With TPSS, we obtain for Hf₃CN₂ (P6₃22, #182) ((0001) in-plane biaxial strain of +1.6%) an electronic density of states near the Fermi level (within about 0.4 eV) of 0.289 states/eV per atom. Calculations on Cu5Co3 (P-6m2) (at 4 GPa) with MEAM (force field) yield a cell volume per atom of 12.6 Å³/atom. Calculations on Co₃GeSi₂ (Cmmm, #65) ((010) in-plane biaxial strain of +2%) with DFT (PBEsol) yield a unit-cell edge length a of 4.066 Å, a unit-cell parameter b of 11.75 Å, a c-axis lattice parameter of 2.816 Å, a calculated density of 7.546 g/cc, an average distance from each atom to its closest neighbor of 2.382 Å and a smallest first-neighbour distance of silicon of 2.351 Å. With MS2, we obtain for a 2D sheet of RuOCl₂ (both in-plane lattice constants changed by +2%) an electronic density of states near the Fermi level (within about 0.2 eV) of 0.283 states/eV per atom. Calculations on Ba₂LaVO₆ (C2/m, #12) with WC yield a formation energy per atom of -3.06 eV atom⁻¹. Calculations on a 2D sheet of zirconium disulfide (uniaxially strained by +4% along a shortest lattice vector) with GFN1-xTB (tight binding) yield an energy relative to the unstrained structure of 9.161 meV atom⁻¹ and a uniaxial stress (tension positive) of 1.752 N/m. With DFT (PBEsol), we obtain for Hf3TiN4 (R-3m) (+2% biaxial strain in the (0001) plane) an ε_zz (z normal to the (0001) plane) of -1.674 %. Calculations on Ta₃Ge₂Si₄ (C2, #5) (+1% uniaxial deformation along [100]) with DFT (PBE) yield an electronic density of states near the Fermi level (within about 0.2 eV) of 0.375 states/eV per atom, an energy relative to the unstrained structure of 1.355 meV atom⁻¹ and an applied uniaxial stress (σ > 0 for tension) of 2.928 GPa.